Computed values

Cu3Au-type TiIr$_{3}$, +2% biaxial strain in the (111) plane, other dimensions held
functional: optB88-vdW
N(E) within ~0.2 eV of E$_{F}$: 0.741 states/eV per atom
Fermi velocity averaged over the Fermi surface: 4.559 10⁵ m/s

rhombohedral ordered Sn$_{0.2}$Si$_{0.8}$ (space group R-3m, rhombohedral), on the lattice of GeSi4
functional: DFT-LDA
N(E) within ~0.2 eV of E$_{F}$: 0.077 states/eV per atom

rhombohedral SiSTe (space group R-3m, rhombohedral), +1.5% biaxial strain in the (0001) plane, other dimensions held
functional: r2SCAN+D3(BJ)
lowest ω$_{opt}$(Γ) (< 0 if imaginary): 23.12 cm-1

hexagonal LaAlCO (space group P6$_{3}$mc, hexagonal)
functional: GGA-PBEsol
cell volume per atom: 15.1 Å³/atom

Ba2MgCdZn2Se6 (space group C2/m), -0.8% biaxial strain in the (010) plane
functional: MVS
computed energy band gap: 2.72 eV

orthorhombic Fe$_{2}$ZnGaAl$_{2}$ (space group Amm2, orthorhombic)
functional: MACE-MPA-0 (machine-learned potential)
enthalpy of mixing ΔH$_{mix}$ from the I4mm end members FeGaAl and FeZnAl: -11.01 meV/atom

Ir3Pt (space group P4/mmm)
functional: GGA-PBEsol
bulk resistivity at room temperature: 7.4 uOhm cm

trigonal Cd$_{5}$HgTe$_{6}$ (space group P31m, trigonal)
functional: r2SCAN meta-GGA
harmonic mean of the directional hole effective masses: 0.203 m₀